rock-salt MgO with 2 Be for Mg in 16 formula units, one quasi-random cell, (111) film clamped to the lattice of TiN, space group P1, pseudocubic axes a ≤ b ≤ c | r2SCAN+rVV10 (remark: this method missed its lab check; r2SCAN+rVV10 missed a lab check of how strain shifts anatase's soft mode) | fraction of the a-axis ionic permittivity due to the soft mode: 0.09
Ba₃Hf₂O₇ member of the Ruddlesden-Popper homologous series, unstressed I4/mmm phase, ideal Ruddlesden-Popper setting with a ≤ b | r2SCAN+rVV10 (remark: this method missed its lab check) | fraction of the a-axis ionic permittivity due to the soft mode: 0.36 | Δε_soft/ε_ion along b: 0.36
perovskite SrTiO3 with 1 Ga for Ti and 1 Nb for Ti in 8 formula units, lowest arrangement found, stress-free, space group P1, pseudocubic axes a ≤ b ≤ c | LDA (remark: the same calculation in r2SCAN+rVV10 missed its lab check; the cell is polar, so this may be a frozen ferroelectric's response; omits the quantum motion that keeps real SrTiO3 non-polar) | fraction of the a-axis ionic permittivity due to the soft mode: 0.17